Computed values

With LAK, we obtain for ScFeGe [P-62m, no. 189] (spin polarisation off) an electronic density of states near the Fermi level (within about 0.4 eV) of 0.405 states/eV per atom.
Calculations on spinel Y2CdS4 [Fd-3m, no. 227] (at 0.5 GPa) with r²SCAN+D3(BJ)-ATM yield an average volume per atom of 25 Å³/atom.
With DFT (r2SCAN), we obtain for TaNb5N6 [Cm, no. 8] an average volume per atom of 11 Å³/atom.
With PBE+D3(BJ), we obtain for W2MoReSe8 [Pm, no. 6] (+2.4% uniaxial strain parallel to [100]) a maximum first-shell bond length around molybdenum of 2.858 Å and an average transverse strain of -0.633 %.
Calculations on SnAsF [P3m1, no. 156] (at 2 GPa) with rev-vdW-DF2 yield an average volume per atom of 20 Å³/atom.
Calculations on CoAg [R-3m] (no spin) with DFT (PBEsol) yield a lattice parameter along the a axis of 2.658 Å, a length of lattice vector c of 13.07 Å, a ρ_calc of 10.39 g cm⁻³ and a mean nearest-neighbour distance of 2.658 Å.
Calculations on ilmenite-type ZnSnO3 [R-3, no. 148] (+3% (0001) biaxial strain, out-of-plane dimension fixed) with PET-OMat-S (machine-learned potential) yield a minimum optical phonon frequency ω_min at the Γ point (imaginary modes negative) of 78.63 cm-1.
Calculations on In4Se3S [P3m1, no. 156] with PBE+D2 yield an electron effective mass of 0.08 m_0.